First-principles data

With RPBE//rev-vdW-DF2, we obtain for the reaction RhO2* → RhO* + O* on Rh(100) an activation energy from the adsorbed reactant of 0.43 eV.

Calculations on the surface reaction Si$_3$H$_8$_ad → SiH$_3$SiHSiH$_3$_ad + H_ad on Si-terminated Mo$_3$Si(110) in the presence of 7.4 coadsorbed Br per nm² (in-plane cell area 1.35 nm²) with r2SCAN+rVV10//rev-vdW-DF2 (remark: the same calculation in rev-vdW-DF2 missed its lab check on clean surfaces' barriers; it may split as it lands; the saddle has no imaginary mode on a rigid slab) yield an activation energy from the adsorbed reactant of 1.06 eV.

With rev-vdW-DF2, we obtain for the surface reaction (CH$_3$)$_3$CNH$_2$_ads → CH$_3$C(CH$_2$)(CH$_3$)NH$_2$_ads + H_ads on Ru(0001) with 9.8 × 10¹⁴ cm⁻² of preadsorbed O (in-plane cell area 1.02 nm²) (remark: this method missed its lab check on clean surfaces' barriers) an activation energy from the adsorbed reactant of 0.82 eV and a change in transition-state energy from the clean surface, with both energies relative to the gas of 0.00 eV.

Calculations on the reaction CH3CH2OH* → CH3CH2O* + H* on Mo(110) precovered with 1.7 C6H6 per nm² (1.75 nm² cell) with RPBE//rev-vdW-DF2 (remark: the reactant is unbound in this method, so this means little) yield an activation energy from the adsorbed reactant of 0.17 eV.

Calculations on adsorbed COH → adsorbed CO + adsorbed H on θ-CuAl$_2$(101) with Al/Cu termination with RPBE//rev-vdW-DF2 yield an activation energy from the adsorbed reactant of 0.55 eV.

With RPBE//rev-vdW-DF2, we obtain for the reaction NiCp(NO)* → Ni(NO)* + (Cp)* on Si-terminated NiSi2(111) precovered with 15.6 Si per nm² (in-plane cell area 1.15 nm²) (remark: the surface itself rearranges; only an estimate, as no saddle converged) an activation energy from the adsorbed reactant of 1.15 eV and an E$_a$,app (from the gas-phase reactant) of 1.10 eV.

With RPBE//rev-vdW-DF2, we obtain for the dissociation of adsorbed AlH(CH$_3$)$_2$ into adsorbed Al(CH$_3$)$_2$ and H on CO-precovered Al/Co-terminated CoAl(110) (6.6 CO/nm²) (in-plane cell area 0.91 nm²) (remark: only an estimate, as no saddle converged) an activation energy from the adsorbed reactant of 0.23 eV, a reverse E$_a$ relative to isolated adsorbed products of 0.85 eV, an E$_a$,app (from the gas-phase reactant) of -0.44 eV and a change in transition-state energy from the clean surface, with both energies relative to the gas of 1.36 eV.

With rev-vdW-DF2, we obtain for the reaction Ru(dmbd)(CO)3* → Ru(CO)3* + dmbd* on Al-terminated RuAl(100) precovered with 4.3 C2H5 per nm² (1.61 nm² cell, dmbd: 2,3-dimethylbutadiene) (remark: this method missed its lab check on clean surfaces' barriers; a lower path may have been missed; DFT didn't follow the whole path) an activation energy from the adsorbed reactant of 1.59 eV and an E$_a$,app (from the gas-phase reactant) of 1.03 eV.